First-principles data

r²SCAN+D3(BJ) gives tetragonal Na2Bi2O2SSe (space group No. 99) a hole effective mass (harmonic mean over directions) of 0.875 m₀.